Simulation summary

crystal, space group, system, method, remark, result
Br1 Mn1 N1, P-6m2, -, LDA, not the ground state, V/N 16.6 Å³ per atom
Co2 Ge1 Si1, Pmc21, -, PET-OMat-S (machine-learned potential), -, V/N 12.5 Å³ per atom
novgorodovaite (CaCH2O3Cl), -, +2% biaxial strain in the (001) plane, LDA, -, computed bandgap energy 3.47 eV
MgNiClBr3, -, sheet, PBEsol, -, E_vac − E_VBM 6.16 eV
magnesium zinc oxide Mg3Zn2O5, I4/mmm, -, LDA, -, V/N 9.2 Å³ per atom
Pd-In compound Pd5In3, Pbam, -, revTPSS, -, "near-Fermi-level density of states (DOS, window half-width ≈ 0.4 eV) 0.344 states/eV per atom"
zinc cadmium tungsten oxide ZnCdW2O8, P2, -1.6% uniaxial strain along [100], PBE, doubtful, hole conductivity effective mass (directional harmonic mean) 1.227 mₑ
S1 Sn1 Te1, P63mc, -, PBE+D3(BJ), doubtful: it relaxed to a cell whose proportions differ from the given one's by over 8%, computed bandgap energy 0.00 eV